* B20 NiSi(001) surface (space group P213), 4.5 Å thick film: PET-MAD-S 1.6 (machine-learned potential) surface energy per unit area 1.11 J m⁻²
* BiSbSTe2 (space group R3m): PBE+D3(BJ) effective mass of electrons 0.12 m_e
* Nb(001) surface (space group Im-3m), 4.9 Å thick film: PET-OMAD-S (machine-learned potential) surface energy per unit area 2.37 J m⁻² [measured: Nb (Im-3m): mean surface energy = 2.1 J/m² (high temperature, near melting point)]
* ilmenite CdSnO3 (space group R-3): DFT-PBE Voigt–Reuss–Hill shear modulus 41.31 GPa, isotropic Young's modulus in the Voigt–Reuss–Hill (VRH) scheme 111.9 GPa, c11 235.4 GPa, c12 120.2 GPa, c13 80.33 GPa, c33 160.5 GPa
* SnGe4STe4 (space group R3m), (11-20) surface, 4.2 Å film: DFT-PBE EA 3.92 eV
* Sc4COCl4 (space group P2/m), 2D slab, thickness 1 layer: PBE+D3(BJ) mean nearest-neighbour distance 2.386 angstrom, out-of-plane distance between the outermost atoms 5.779 angstrom, length of lattice vector a 3.371 angstrom, lattice constant b 5.846 angstrom
* Sc2In2AlN5(100) surface (space group C2/m), 13.7 Å thick film: DFT-r2SCAN mean nearest-neighbour distance 2.139 angstrom, slab thickness d between the centres of the outermost atoms 12.79 angstrom, min. internuclear distance 1.879 angstrom
* TiNbO4(100) surface (space group I-4m2), 3.9 Å thick film: DFT-PBE DOS near E_F (about ±0.2 eV) 0.382 states/eV per atom
* VFeCo2N (space group Pmmm): revPBE DOS near E_F (about ±0.4 eV) 1.060 states/eV per atom, spin polarisation in the vicinity of the Fermi level -18.82 %, maximum spin magnetic moment on a single atom 1.791 Bohr magnetons
* cubic InN(110) surface, 8.9 Å thick film: MACE-MPA-0 (machine-learned potential) surface energy per unit area 1.29 J m⁻²
* In2GaP2As (space group I-4m2): GFN1-xTB (tight binding) mean atomic volume 25.2 Å³ per atom
* MgZnO2 (space group R-3m): PBE0@PBE calculated band gap 5.18 eV [measured: Mg0.5Zn0.5O (alloy): band gap = 4.5 eV (film, metastable solid solution)]
* LiBiTi2O6 (space group Pm), neutral oxygen vacancy defect (next to 2 Li and 2 Ti), 30 atoms per supercell: DFT-PBE average outward relaxation of the first-neighbor shell around the defect 0.106 angstrom, maximum host-atom displacement 0.291 angstrom
* AlInGa4N6 (space group Cm): SevenNet-l3i5+D3(BJ) (machine-learned potential) Voigt–Reuss–Hill shear modulus 86.41 GPa, isotropic Young's modulus in the Voigt–Reuss–Hill (VRH) scheme 222.2 GPa, highest Gamma-point phonon wavenumber of the calculated cell 677.8 1/cm, energy relative to the composition-weighted average of InGa2N3 and AlGa2N3 in their Cmc21 forms 17.35 meV per atom
* In2GaAl3N6 (space group P31m): SevenNet-0 (machine-learned potential) mean atomic volume 12.5 Å³ per atom
* PbGeO4, slab model of the (010) surface, thickness ≈ 10 Å, indexed as {110} in the underlying tetragonal cell, S substituted for the outermost O: rev-vdW-DF2 WF 6.06 eV